Simulation summary

Within r²SCAN, the iridium oxide IrO2 in #136 (rutile type, tensile loading in the [001] direction, transverse and shear stresses relaxed) (remark: run without spin, though a magnetic state lies lower at the highest stress) is found to have a distance between the Ir-O neighbours that the load stretches most (at 12.5% tensile strain) of 2.112 Å.